trigonal LiMg3IrPtGa2 (P-3m1, No. 164) by r2SCAN+rVV10 -> E_f -0.56 eV/atom
monoclinic FeSi5O12 (P2, No. 3) by r2SCAN+U -> E_f -2.73 eV/atom
monoclinic Mg4Sc5In3S16 (P2, No. 3), point defect F(S) by the study of a defect in HSE06 (with r2SCAN+rVV10's lattice and size correction) -> F donor level below the conduction band minimum (HSE06) 0.28 eV, defect acceptor ionization energy EA − EV calculated with HSE06 2.67 eV, deepest defect level from the nearest band edge (HSE06) 0.28 eV
orthorhombic CsIr3O6 (Cmcm, No. 63), double counting: following, kelvin: 600 by r2SCAN+DMFT at 600 K -> magnetic-ion PDOS normalized to the total DOS at the poorer DMFT gap edge (0 when the gap is absent or determined by a wide band) 0.00 %
hexagonal K2Nb3O6 (P63/mcm, No. 193) by DFT (r2SCAN) -> calculated density 5.00 g/cm^3, ΔE vs. competing phases -2 meV per atom, cohesion energy 5.98 eV/atom, N(EF) 0.16 per eV per atom
tetragonal LiYO2 (I41/amd) by hybrid DFT (HSE06) -> theoretical direct gap Eg^dir 5.95 eV, theoretical electronic band gap Eg with SOC included 5.90 eV
trigonal CaMg3Pt2Ga2 (P3m1, No. 156) by DFT (r2SCAN) -> net magnetic moment μ 0.00 μB per atom
tetragonal Fe8BeBAs4 (I422, No. 97) by DFT (r2SCAN) -> shear modulus 66 GPa, modulus of elasticity in tension 168 GPa
rhombohedral TlLuO2 (R-3m, No. 166) by the study of doping limits (r2SCAN, against HSE06's band edges) -> EF − EV at the p-type doping limit 0.41 eV
Ba4Ta2S9 (C2/c) by DFT (r2SCAN) -> net magnetic moment μ 0.00 μB per atom
monoclinic Mn6Fe12Si18H (Pm, No. 6), no spin by DFT (r2SCAN) -> E_f -0.19 eV/atom
cubic sodium orthoniobate (I-43m, No. 217) by DFT (r2SCAN) -> shear modulus 52 GPa, modulus of elasticity in tension 126 GPa
orthorhombic Be18Zr19Te18 (Pmm2, No. 25) by r2SCAN+rVV10 -> bulk modulus 56 GPa
monoclinic NiB36N36 (C2/m, No. 12) by vdW-DF-cx -> volume per atom 9.0 Å^3/atom
MgInO(BO3) warwickite by DFT (r2SCAN) -> volume per atom 10.6 Å^3/atom
(100) cubic HoNi4In surface (F-43m, No. 216) by RPBE (remark: on (100), next to Ho and Ni) -> E_ads(dissociated NH3, adjacent fragments, RPBE) -0.92 eV